V5Al8 [Cm] by DFT (r2SCAN) => mean Bader basin volume V_Bader of V 13.5 Å^3, mean Bader basin volume V_Bader of Al 15.8 Å^3
orthorhombic Hf1 Ni1 Sc1 [#62] by DFT (r2SCAN) => average net Bader charge per Sc atom 1.43 e, average net Bader charge per Hf atom 0.99 e, average net Bader charge per Ni atom -2.42 e
tetragonal As2 Cu1 Ga3 Te2 [#115] by r²SCAN+rVV10 => occupied As 4s band center relative to the valence band maximum -11.67 eV, As 4p PDOS per atom integrated over occupied states 3.6, occupied As 4p band center relative to the valence band maximum -3.78 eV, Te 5s PDOS per atom integrated over occupied states 1.7, occupied Te 5s band center relative to the valence band maximum -11.89 eV, Te 5p PDOS per atom integrated over occupied states 4.4
CsScGeSe3 [P21/m] by r²SCAN+rVV10 => average net Bader charge per Cs atom 0.80 e, average net Bader charge per Sc atom 1.81 e, average net Bader charge per Ge atom 0.58 e, average net Bader charge per Se atom -1.06 e
tetragonal Al1 Au4 Cu2 [#139] by DFT (r2SCAN) => principal EFG component Vzz at the Cu site -1.74 ×10²¹ V/m², quadrupole asymmetry parameter for copper 0.22, magnitude of the Cu quadrupole coupling constant 9.26 MHz, highest NQR transition frequency for Cu 4.67 MHz, principal EFG component Vzz at the Al site -0.47 ×10²¹ V/m², quadrupole asymmetry parameter for aluminum 0.00
La3FeBi [P63/mmc] by r²SCAN+rVV10 => calculated band-gap energy 0.00 eV
TaMn3Pt12 [P4/mmm] by DFT (r2SCAN) => worst-axis ρ0λ 18.5 ×10⁻¹⁶ Ω m², transport spin polarization -3 %
trigonal C6H10O3 [#145] by r²SCAN+rVV10 => effective mass of electrons 5.10 m_0
K2CuSb [Cmcm] by r²SCAN+rVV10 => calculated SOC-corrected minimum direct gap 1.44 eV
Ca4PbPo5 [I4/mmm] by r²SCAN + spin-orbit coupling => SOC-induced valence-band spin splitting 0.00 meV, valence-band linear Rashba/Dresselhaus spin-splitting coefficient 0.00 eV Å, spin-orbit-induced spin splitting in the conduction band 0.00 meV, conduction-band spin-splitting coefficient α 0.00 eV Å
orthorhombic Au1 Ca3 Pd2 [#65] by DFT (r2SCAN) => mean Bader basin volume V_Bader of Ca 13.6 Å^3, mean Bader basin volume V_Bader of Pd 30.2 Å^3, mean Bader basin volume V_Bader of Au 32.0 Å^3
Zr2Se [P63/mmc] by hybrid DFT (HSE06) => calculated band-gap energy 0.00 eV
tetragonal Ba2 Mn3 O2 Sb2 [#139] by DFT (r2SCAN) => d ln M/d ln V 0.23, bulk modulus 55.1 GPa
monoclinic Cu1 La2 Mn1 O8 Sr2 [#12] by r²SCAN+U => La 5d PDOS per atom integrated over occupied states 1.2, occupied La 5d band center relative to the valence band maximum -2.88 eV, La 4f PDOS per atom integrated over occupied states 0.2, occupied La 4f band center relative to the valence band maximum -2.02 eV, Cu 3d PDOS per atom integrated over occupied states 9.2, occupied Cu 3d band center relative to the valence band maximum -3.68 eV
rhombohedral Bi1 S2 Ti1 [#166] by DFT (r2SCAN) => second-order elastic constant C11 132 GPa, second-order elastic constant C12 41.5 GPa, second-order elastic constant C13 34.0 GPa, second-order elastic constant C33 181 GPa, second-order elastic constant C44 7.0 GPa, second-order elastic constant C14 -0.4 GPa
orthorhombic Au2 Pd1 Y1 [#59] by DFT (r2SCAN) => mean Bader basin volume V_Bader of Y 13.6 Å^3, mean Bader basin volume V_Bader of Pd 19.0 Å^3, mean Bader basin volume V_Bader of Au 21.4 Å^3
hexagonal In1 La2 [#187] by DFT (r2SCAN) => In 5p PDOS per atom integrated over occupied states 2.2, occupied In 5p band center relative to the Fermi level -1.09 eV
LaRhAl [Pnma] by DFT (r2SCAN) => bulk modulus B0 90 GPa
Sr2InSbO6 [C2/m] by DFT (r2SCAN) => K/G 2.42, longitudinal wave velocity 6.15 km s⁻¹, shear-wave speed cs 3.17 km s⁻¹, average sound velocity 3.55 km s⁻¹, T_Debye 446 K, amorphous limit of the lattice thermal conductivity 1.2 W/mK
tetragonal Cs1 F4 Ga1 [#123] by DFT (r2SCAN) => E_above_hull 0.0 meV atom⁻¹, cohesive energy 4.20 eV per atom, theoretical density 4.76 g/cm3
orthorhombic As4 Ba3 Si1 [#62] by hybrid DFT (HSE06) => calculated band-gap energy 1.64 eV
orthorhombic Er1 P1 Pd1 [#62] by DFT (r2SCAN) => minimum palladium–phosphorus bond distance d_min 2.52 Å, minimum erbium–phosphorus bond distance d_min 2.81 Å
ScCoP [P-62m] by DFT (r2SCAN) => ΔHf -1.14 eV per atom
Mg4NiAg3 [P4/mmm] by DFT (r2SCAN) => second-order elastic constant C11 102 GPa, second-order elastic constant C12 60.8 GPa, second-order elastic constant C13 68.4 GPa, second-order elastic constant C33 86.4 GPa, second-order elastic constant C44 59.2 GPa, second-order elastic constant C66 51.2 GPa
orthorhombic Ir5 Rh1 Ti2 [#38] by DFT (r2SCAN) => 400–700 nm absorption cross section per volume of a sphere in water in the small-particle limit 6.0 μm²/μm³, 700–1350 nm absorption cross section per volume of a sphere in water in the small-particle limit 3.4 μm²/μm³
Co9S8 [Fm-3m] by DFT (r2SCAN) => mean Bader basin volume V_Bader of Co 10.3 Å^3, mean Bader basin volume V_Bader of S 17.1 Å^3
tetragonal Al5 Co2 Cu1 Ti2 [#127] by DFT (r2SCAN) => Im ε_inter at ħω = 3 eV 19, Im ε_inter at ħω = 5 eV 9.6
C22H32CoN2O10 [P1] by r²SCAN+rVV10 => mean combined spin moment of each Co atom and the polarization it induces 3 Bohr magnetons
rhombohedral Bi1 O6 Y3 [#148] by r²SCAN shifted to the HSE06 gap + spin-orbit coupling => n∞ 2.10, electronic dielectric constant 4.39, n at 589 nm 2.17, Δn (long-wavelength limit) 0.007, birefringence at 589 nm 0.017, Vd 19
monoclinic Bi1 O6 Ti1 W1 [#5] by r²SCAN+U => first-order pressure coefficient of the electronic gap -5.7 meV/GPa, calculated volume deformation potential of the band gap aV 0.76 eV, calculated volume deformation potential of the minimum direct band gap 0.32 eV, d ln M/d ln V 0.13, bulk modulus 133 GPa
trigonal F6 Ni2 Pb1 [#162] by r²SCAN+U => effective mass of electrons 6.50 m_0
trigonal Ba3 Ir1 Lu2 O9 [#164] by hybrid DFT (HSE06) => calculated band-gap energy 1.82 eV